Compound, Symmetry, System, Method, Remark, Result
PtAl2, Fm-3m, "H trapped at a vacancy of Al, H next to 1 Pt and 1 Al", DFT-r2SCAN, -, shortest H-Pt distance 1.74 Å; shortest H-Al distance 1.87 Å; distance of H from the nearest ideal Al site (a vacated one) 1.21 Å
clean (0001) surface of ruthenium, -, "surface Ru atom (bonded to 9 Ru, and to C and Ru of the adsorbate; 0.1 Å below the adsorbate-free surface's top heavy atom) beside reacted tricarbonyl(2,3-dimethylbutadiene)ruthenium (split into C8H10O2Ru (on Ru) and CO (on Ru)), coverage 0.99 per nm²", r²SCAN ΔSCF on r²SCAN+rVV10 geometries, "its lab check passed, but had no case like this; other products may be lower", "core-level Ru 3d5/2 binding energy (from the Fermi level, calibrated to one measured line) 279.69 eV; core-level Ru 3d5/2 binding-energy shift (relative to the substrate's own line) -0.30 eV; initial-state part of the Ru 3d5/2 shift (relative to the substrate's own line) -0.32 eV; final-state (screening) part of the Ru 3d5/2 shift (relative to the substrate's own line) 0.02 eV"
aqueous Si(OH)2F-H + OH⁻ reaction (Si-H bond broken), -, "3 further explicit waters, etchant at 1 mol/L, associative path", PBE0-D3(BJ)/SMD//B3LYP-D4, this method missed its lab check, "Gibbs energy barrier at 25 °C (largest rise from the reactants or any minimum reached first) 46.7 kJ/mol; log10 of the Eyring rate per bond in s⁻¹ (25 °C, 1 mol/L of etchant) 4.6"
wurtzite AlN with 16.7% Y on the cation sublattice, -, "stress-free, one quasi-random Al40Y8N48 cell, single domain", DFT-PBEsol, not checked against measurements, elastic constant C11 298 GPa; elastic constant C12 136 GPa; elastic constant C13 117 GPa; elastic constant C33 265 GPa; elastic constant C44 89 GPa
the reaction Si2Cl6* → 2 SiCl3* on Ni/Si-terminated NiSi(111), -, -, optB88-vdW//rev-vdW-DF2, "the same calculation in rev-vdW-DF2 missed its lab check; only an estimate, as no saddle converged", activation barrier from the adsorbed reactant 0.76 eV; energy of the transition state relative to the gas-phase reactant 0.06 eV
α-aluminum oxide, -, "point defect Co_i, net spin 2 μB at charge +1 and 1 μB at charge 0", HISS, "one charge is never the lowest (negative U); a lower electronic state was found; such barriers missed their lab check, and real ones can be far lower", classical capture barrier from the configuration-coordinate curves (electron capture at charge +1) 0.21 eV; Marcus capture barrier (electron capture at charge +1) 0.19 eV
ZnInGaO4, R3m, "Sc on Ga's site, ordered model, neutral", DFT-PBEsol, -, on-site force constant of Sc (softest direction) 16.3 eV/Å²; on-site force constant of Sc (intermediate direction) 21.2 eV/Å²; on-site force constant of Sc (stiffest direction) 21.2 eV/Å²
wurtzite GaN with Sc on 41.7% of the cation sites, -, "(0001) film at +3% biaxial strain, one quasi-random Ga28Sc20N48 cell", DFT (LDA), the same calculation in HSE06 missed its lab check, calculated band gap (counting any defect levels) 2.22 eV
clean (111) surface of palladium, -, "surface Pd atom (bonded to 9 Pd, and to Cl and Mo of the adsorbate; 0.1 Å above the adsorbate-free surface's top heavy atom) beside the adsorbed product of the step MoO2Cl2 → MoO2Cl* + Cl*, coverage 0.95 per nm²", r²SCAN on r²SCAN+rVV10 geometries, the product may have lower forms, "Bader charge of Pd (ground state) -0.04 e; Bader charge of Pd (with the core hole, counting its charge) 0.17 e"
amorphous HfO2 surface bearing 6.7 OH groups per nm², -, "reaction [I]* + HfCp(NMe2)3 → NMe2* + [I]Hf(C5H5)(NMe2)2 (HfCp(NMe2)3 = (cyclopentadienyl)tris(dimethylamido)hafnium) at a full inhibitor layer of iodoethane (bound by EtI → C2H5* + I*; 1.7 per nm²), less one molecule per cell,, 1.19 nm² cell", optB88-vdW//r²SCAN+rVV10, not checked against measurements; one patch of a glass that a learned potential made; other bonds change too, reaction energy (from the separated reactants to the separated products) -0.67 eV
gaseous MnCl(CO), -, name: carbonylchloromanganese, CCSD(T)//ωB97X-D3(BJ), not checked against measurements; spin-contaminated, vertical ionization energy 7.44 eV; adiabatic ionization energy 6.96 eV; vertical electron affinity 1.12 eV
"CH4 at the mono-H-terminated Si(111) surface, one H per topmost Si", -, "coverage 0.87 per nm², intact", RPA@PBEsol//r²SCAN+rVV10, not checked against measurements, adsorption energy (negative if bound) -0.06 eV
chlorine–niobium neutral-atom pair in isolation, -, "lowest electronic state found, positive if the Nb end is positive", scalar-relativistic r²SCAN, -, dipole moment (0.25 Å apart) 0.52 D; dipole moment (0.3 Å apart) -0.20 D; dipole moment (0.35 Å apart) -0.87 D; dipole moment (0.4 Å apart) -2.54 D; dipole moment (0.45 Å apart) -2.63 D; dipole moment (0.5 Å apart) -2.51 D
the gas-phase silylation SiH3N(CH3)2 + SiH4 → Si2H6 + HN(CH3)2, -, -, ωB97M-V//ωB97X-D3(BJ), -, Eckart tunneling factor at the highest transition state (100 °C) 1; Eckart tunneling factor at the highest transition state (200 °C) 1; Eckart tunneling factor at the highest transition state (300 °C) 1; Eckart tunneling factor at the highest transition state (400 °C) 1
atomic I surface species on the Al-terminated (100) face of RuAl, -, -, rev-vdW-DF2, -, zero-point energy change on adsorption 0.01 eV; net Bader charge on the adsorbate -0.78 e; work function change on adsorption (one adsorbate per 1.07 nm²) 0.87 eV; highest harmonic wavenumber of the adsorbate 114 cm-1
transition state of the gas-phase protolysis Cu(acac)2 + N2H4 → Cu(NH2NH)(acac) + Hacac, -, "doublet path; Hacac: acetylacetone (enol), acac: acetylacetonate", ωB97X-D3(BJ), -, H-O distance (forming bond) 1.12 Å; H-O Mayer bond order (forming bond) 0.69
Cl-terminated Si0.5Ge0.5(100)-(2×1) (one Cl per dimer atom) after adsorption of 1.6 O atoms/nm², -, "removal of one surface atom as SiCl(g), 1.23 nm² cell", r²SCAN+rVV10, "not checked against measurements; a rebuilt layer, which a real surface needn't reach; an upper bound; one random arrangement of the alloy", "removal energy (at the easiest site found, with any ligands taken from the surface) 7.35 eV"
hexagonal gallium nitride, -, "point defect Mn_Ga, charge 0, spin 2, about C3v symmetry, nucleus: N with 4 Ga at 1.94 to 1.95 Å, 4.92 Å from the atom with the most spin, mean of 6 alike", DFT-HSE06, -, principal ¹⁴N hyperfine value (smallest in size) 0.46 MHz; principal ¹⁴N hyperfine value (middle in size) 0.46 MHz; principal ¹⁴N hyperfine value (largest in size) 0.78 MHz; core-polarization part of the isotropic ¹⁴N hyperfine coupling -0.06 MHz
HfF4 (100) surface, -, "reaction Hf* + 4 F* + 2 H2(g) → Hf vacancy + HfH2F2(g) + 2 HF(g) at a top Hf atom (originally bonded to 6 F), 1.52 nm² cell", rev-vdW-DF2//r²SCAN+rVV10, r2SCAN+rVV10 missed its lab check on which materials etch, overall reaction energy per atom removed 7.07 eV
beta′-CuZn, -, -, DFT-PBEsol, not checked against measurements, product ρλ of resistivity and mean free path (constant mean free path) 7.05 ×10⁻¹⁶ Ω m²
α-cristobalite SiO2(101) slab bearing 4.9 single silanols (≡Si-OH) per square nanometer of surface, -, "band of the O-H stretch of OH bonded to Hf (the 3rd highest in wavenumber of 3 such; one mode per cell) at the reacting site before the step Hf-O-H* + ZrCl4 → Hf-O-ZrCl3* + HCl (earlier: HfCl4 binds at O-H and loses Cl as HCl, then H2O replaces the grafted group's Cl with OH, releasing HCl (three times)), 1.6 nm² cell", r²SCAN+rVV10, not checked against measurements, "infrared intensity (per cell, field normal to the surface) 20 km/mol"
"Pca2_1 Hf0.5Zr0.5O2:(Gd,Sc) with 3.12% Gd and 3.12% Sc on the cation sublattice and 1.56% charge-compensating V_O on the O sublattice", -, "stress-free, one quasi-random Hf15Zr15GdScO63 cell", DFT-PBEsol, not checked against measurements, mean optical permittivity 5.28
F_O defect in a-In-Ga-Zn-O with a cation ratio of In:Ga:Zn = 10:1:1, -, "at an O site originally bonded to In at 2.09 Å, In at 2.15 Å, In at 2.26 Å, In at 2.42 Å, Fermi level at the conduction band minimum, against ½F2 and ½O2", HSE06 (relaxed in HSE06), a learned potential made the glass; not checked against measurements; one site in one model, formation energy (charge +1) -1.38 eV
amorphous GaZnO_x (Ga/Zn = 1/2), -, "Ga atom (bonded to 4 O; 3.58 Å from the defect) at interstitial H (charge -1; as H on metal; nearest metals Zn at 1.6 Å, Zn at 1.6 Å, Zn at 2.6 Å, Zn at 2.8 Å and Zn at 3.5 Å)", LAK on r²SCAN geometries, such values missed their lab check; a learned potential made the glass; usually not the lowest form at this charge; includes a lasting rearrangement of the glass, quadrupole coupling C_Q of ⁷¹Ga 16.0 MHz
the gas-phase reaction TaCl5(CO) → TaCl5 + CO, -, -, a collision-limit estimate on r²SCAN-D4//PBE0-D3(BJ), not checked against measurements, log10 of an upper bound on the high-pressure rate constant in s⁻¹ (200 °C) 12.8
ZrIn3, I4/mmm, r2SCAN structure, r²SCAN+SOC, -, ballistic conductance per area (across the (001) plane) 0.236 ×10¹⁵ S/m²; ballistic conductance per area (across the (100) plane) 0.369 ×10¹⁵ S/m²; ballistic conductance per area (across the (110) plane) 0.374 ×10¹⁵ S/m²; ballistic conductance per area (across the (101) plane) 0.365 ×10¹⁵ S/m²; ballistic conductance per area (across the (111) plane) 0.371 ×10¹⁵ S/m²
gaseous SiCpH3, -, -, PBE0-D3(BJ), -, shortest Si-C distance (centre to ligand) 1.904 Å; longest Si-C distance (centre to ligand) 3.490 Å; Si-H distance (centre to ligand) 1.487 Å; intrinsic atomic orbital charge on the central Si 0.66 e; Bader charge on the central Si 2.70 e
gaseous CF4, -, -, PBE0-D3(BJ), -, C-F distance 1.32 Å
bare copper(111), -, "reaction HCOOH → O2CH* + H* (by O-H scission), 0.88 nm² cell, gas at 10 Pa", transition-state theory on r²SCAN+rVV10, this method missed its lab check on sticking probabilities, Arrhenius activation energy of the reaction from the adsorbed state (250 °C) 0.42 eV; log10 of the prefactor of the reaction from the adsorbed state in s⁻¹ (250 °C) 12.9; log10 of the rate constant of the reaction from the adsorbed state in s⁻¹ (250 °C) 8.8; log10 of the reverse rate constant in s⁻¹ (250 °C) 3.2; log10 of the reaction probability per collision (250 °C) -2.2
Pca2₁ ZrO2, -, "clamped to the polar phase's (111) plane at +3% biaxial strain, in its own lowest orientation", DFT-r2SCAN, not checked against measurements, shortest edge of the pseudocubic cell 5.137 Å; middle edge of the pseudocubic cell 5.141 Å; longest edge of the pseudocubic cell 5.361 Å
sulfur–krypton neutral-atom pair in isolation, -, "lowest electronic state found, spin-unrestricted", scalar-relativistic r²SCAN, -, expectation value of S² (3 Å apart) 2.01; expectation value of S² (3.25 Å apart) 2.01
"hydrogenated amorphous silicon carbide (a-SiC:H, 42 at.% H, Si40C44H60 cell)", -, "reaction Si-Si + H2O → Si-OH + H-Si of one molecule with one Si-Si bond, at one 2.4 Å bond picked as typical, with the attacked Si bonded to 1 H, 1 C and 2 Si, and the leaving Si to 3 C and 1 Si at angles of 89°, 111° and 119° to the bond", r²SCAN+rVV10, not checked against measurements; the glass is a bond-switching model, energy of the molecule beside the bond before it reacts (relative to the free gas and the empty glass) -0.52 eV